unsupported 6-cation-layer (001) slab cleaved from ferroelectric o-HfO₂ (Pca21), polar axis ∥ c, biaxial strain ε = -3%, 1 × (OH⁻ on the +P face, H⁺ on the −P face) added per 25 Å² surface cell by r2SCAN+rVV10 (remark: not checked against measurements) => ECoN in cation layer 1 (numbered from the positive face of the polarization) 5.6, ECoN in cation layer 2 (numbered from the positive face of the polarization) 6.8, ECoN in cation layer 3 (numbered from the positive face of the polarization) 6.8, ECoN in cation layer 4 (numbered from the positive face of the polarization) 6.8, ECoN in cation layer 5 (numbered from the positive face of the polarization) 6.7, ECoN in cation layer 6 (numbered from the positive face of the polarization) 5.8
unsupported 6-cation-layer ZrO₂ (100) slab cleaved from the antipolar Pbca phase, Miller indices referred to a 10.1 × 5.3 × 5.1 Å cell, 2 H₂O adsorbed per 27 Å² surface cell on each side by r2SCAN+rVV10 (remark: not checked against measurements) => CN_eff (cation layer 1 from the surface, two-face average) 6.7, CN_eff (cation layer 2 from the surface, two-face average) 6.8, CN_eff (cation layer 3 from the surface, two-face average) 6.8
unsupported 6-cation-layer (010) slab cleaved from ferroelectric o-Hf₀.₅Zr₀.₅O₂ (Pca21), bare faces, alternately stacked Hf and Zr planes, polar direction parallel to c by r2SCAN+rVV10 (remark: not checked against measurements) => CN_eff (cation layer 1 from the surface, two-face average) 5.4, CN_eff (cation layer 2 from the surface, two-face average) 6.8, CN_eff (cation layer 3 from the surface, two-face average) 6.9